crystal  space group  case  theory  bond distance r_V–C (bond with the largest elongation, ε_tensile = 27.5%) [angstrom]  bond distance r_V–C (bond with the largest elongation, ε_tensile = 30%) [angstrom]  bond distance r_V–C (bond with the largest elongation, ε_tensile = 32.5%) [angstrom]
V2AlC (vanadium aluminum carbide)  #194  MAX-phase structure, in tension along [10-10], other stresses relaxed  r²SCAN  2.454  2.498  2.542